* CuPO$_{3}$F·2H$_{2}$O (P2$_{1}$/c, No. 14): r2SCAN+U+rVV10 average spin moment per Cu atom including induced moments 1 μB
* Ba$_{6}$PtRu$_{2}$O$_{12}$Cl$_{2}$ (P$\bar{3}$m1, No. 164): DFT (r2SCAN) average spin moment per Ru atom including induced moments 3 μB
* Ba$_{3}$Ru$_{2}$O$_{7}$ (I4/mmm, No. 139): DFT (r2SCAN) average spin moment per Ru atom including induced moments 2.07 μB
* Eu$_{3}$Si$_{2}$S$_{8}$ (R$\bar{3}$c, No. 167): r2SCAN+U average spin moment per Eu atom including induced moments 6.32 μB
* Ba2YOsO6 (Fm-3m): DFT (r2SCAN) average spin moment per Os atom including induced moments 2.85 μB
* TlCoFe₂Cl₈ (#2): DFT (r2SCAN) average spin moment per Co atom including induced moments 2.86 μB, average spin moment per Fe atom including induced moments 4.42 μB
* Na3Mn(CO3)(PO4) (P21/m): r2SCAN+U average spin moment per Mn atom including induced moments 5 μB
* ordered Hf$_{0.5}$Zr$_{0.5}$Au$_{2}$ (P4/mmm, No. 123): DFT (r2SCAN) average spin moment per Zr atom including induced moments 0.31 μB
* BaMnFeF$_{7}$ (P2$_{1}$/c, No. 14): r2SCAN+U average spin moment per Mn atom including induced moments 5 μB, average spin moment per Fe atom including induced moments 5 μB
* Cs2TaI4Br2 (C2/m): r2SCAN+rVV10 average spin moment per Ta atom including induced moments 1 μB
* Rb$_{2}$NaCrH$_{6}$ (Fm$\bar{3}$m, No. 225): DFT (r2SCAN) average spin moment per Cr atom including induced moments 3 μB
* Mn2WGe (I4/mmm): DFT (r2SCAN) (remark: With all its spins parallel, the crystal lies 36 meV per spin above this order in r2SCAN, which is far less than in the model. So its spins don't follow the model, and none of these values can be relied on) average spin moment per Mn atom including induced moments 2.81 μB
* SrFeTeO6 (P-31c): r2SCAN+U average spin moment per Fe atom including induced moments 4 μB
* NiIrAu (P4/nmm, No. 129): DFT (r2SCAN) average spin moment per Ni atom including induced moments 0.67 μB, average spin moment per Ir atom including induced moments 0.33 μB
* SnReF$_{6}$ (Fm$\bar{3}$m, No. 225): DFT (r2SCAN) average spin moment per Re atom including induced moments 3 μB
* NaCrF4 (P21/c): r2SCAN+U average spin moment per Cr atom including induced moments 3 μB